Computed values

formula  space group  theory  electronic permittivity by r2SCAN
orthorhombic CaSc2O4  Pnma, #62  r2SCAN  4.22
cubic Zn26SnO27  F-43m, #216  r2SCAN  6.53
orthorhombic AlTaO4  Pbcn, #60  r2SCAN  4.50
GeSiO4  I-4  r2SCAN  2.37